gaseous AsMe2(SiMe3)⁺, doublet, cation of: dimethyl(trimethylsilyl)arsine; ωB97X-D3(BJ); As(center)–C(ligand) distance 1.919 Å; As–Si distance 2.408 Å; ∠C–As–C 107 degrees; C-As-Si bond angle 116 degrees